| crystal | symmetry | case | method | remark | result | experimental value |
|---|---|---|---|---|---|---|
| TlLuH₃ | Pm3̄m, No. 221 | - | r2SCAN meta-GGA | - | calculated band gap 0.00 eV | - |
| phosphorus pentachloride (PCl₅) | C2/m, No. 12 | - | r2SCAN+D4 | - | formation energy -0.80 eV/atom | PCl5 (P4/n): formation enthalpy -454.85 kJ/mol (298 K, from measured reaction heats) |
| Cs4Mo2O7(O2) | P1 | no spin | r2SCAN+U | - | volume 22.5 Å³/atom | - |
| Zr₂NiS₄ | Pm, No. 6 | - | r2SCAN meta-GGA | - | volume 19.4 Å³/atom | - |
| ZnMnP | P4/nmm, No. 129 | - | r2SCAN meta-GGA | - | largest atomic moment 3.09 μB; magnetisation 0.00 T; size of the spin polarisation at Fermi level 0.0 %; lead of parallel spins over the best other order -56 meV per magnetic atom | - |
| Pr₄Ra₃O₉ | R3, No. 146 | - | DFT (PBEsol) | 4f moments left out | net magnetic moment 0.00 μB/atom | - |
| Ruddlesden–Popper Ti₂Sr₃O₇ | - | - | r2SCAN meta-GGA | - | density 5.04 g/cm³; energy above competing phases -2 meV/atom; cohesive energy 6.28 eV/atom | - |
| AgKRbAs | Ama2, No. 40 | - | r2SCAN+rVV10 | - | net magnetic moment 0.00 μB/atom | - |
| GaNiNp | P6̄2m, No. 189 | - | r2SCAN meta-GGA | - | density 11.42 g/cm³; energy above competing phases -70 meV/atom; cohesive energy 4.45 eV/atom; states at Fermi level 0.79 per eV per atom | - |
| Li₂Na₂Si₃O₈ | I4̄, No. 82 | - | r2SCAN meta-GGA | - | electronic permittivity by r2SCAN 2.45 | - |
| CuCsH₂ | C2/c, No. 15 | compare: mixture | BEEF-vdW | - | formation energy in BEEF-vdW -0.115 eV per atom; spread of the formation energy over BEEF-vdW's ensemble 0.102 eV per atom; spread of the energy above the mixture of its competing phases 13 meV per atom; share of the ensemble in which it lies below the mixture of its competing phases 68 % | - |
| Ta₂HfMnO₆ | P1, No. 1 | - | DFT (PBE) | - | formation energy -2.26 eV/atom | - |